DFT results

Ta<sub>5</sub>Au<sub>3</sub> in #123 by MACE-MPA-0 (machine-learned potential) -> ΔE<sub>f</sub> 0.0 eV/atom
Ti<sub>6</sub>PdPt in #200 by r²SCAN -> ΔE<sub>f</sub> -0.5 eV/atom
Bi<sub>2</sub>Sb<sub>2</sub>Se<sub>3</sub>Te<sub>3</sub> in #160, ordering with R3m symmetry, 0% of pairs unlike by rev-vdW-DF2 -> ΔE<sub>f</sub> -0.2 eV/atom
Mg4GaSn5 in P4/mmm by SevenNet-0 (machine-learned potential) -> ΔE<sub>f</sub> -0.1 eV/atom
LaGaAsBi in #20 by WC (remark: doubtful: it includes the strain energy of another functional's geometry) -> ΔE<sub>f</sub> -0.7 eV/atom
Ti<sub>2</sub>CdI<sub>4</sub> in #12 by GGA-PBEsol -> ΔE<sub>f</sub> -0.7 eV/atom
Hf<sub>2</sub>Al in #139 by rev-vdW-DF2 (remark: doubtful: it includes the strain energy of another functional's geometry) -> ΔE<sub>f</sub> -0.3 eV/atom
RbMnVF6 in P312 by r²SCAN (remark: doubtful: the run may have ended in a false, metastable or unconverged electronic or spin state) -> ΔE<sub>f</sub> -3.1 eV/atom
CaCu2S2 in P-3m1 by GGA-PBEsol -> ΔE<sub>f</sub> -1.0 eV/atom
SrCuPb in #194 by GGA-PBEsol -> ΔE<sub>f</sub> -0.3 eV/atom
CrTa<sub>4</sub>NbB<sub>6</sub> in #10 by r²SCAN+rVV10 -> ΔE<sub>f</sub> -0.5 eV/atom
LiIn<sub>3</sub>P<sub>2</sub>Te<sub>2</sub> in #115 by r²SCAN -> ΔE<sub>f</sub> -0.6 eV/atom
Ba<sub>3</sub>SiO in #74 by MACE-MPA-0+D3(BJ) (machine-learned potential) -> ΔE<sub>f</sub> -1.3 eV/atom
Ag<sub>3</sub>VTe<sub>4</sub> in #215 by GGA-PBEsol -> ΔE<sub>f</sub> -0.1 eV/atom
spinel Li<sub>2</sub>MoO<sub>4</sub> by GGA-PBEsol -> ΔE<sub>f</sub> -2.2 eV/atom; vs experiment: Li2MoO4 (R-3): formation enthalpy = -363.36 kcal/mol, or -2.251 eV/atom (298 K)
CsCl-type BaO in #221 by HSE (remark: doubtful: it includes the strain energy of another functional's geometry) -> ΔE<sub>f</sub> -2.2 eV/atom; vs experiment: BaO (rock-salt, Fm-3m): formation enthalpy = -556.6 kJ/mol (298 K)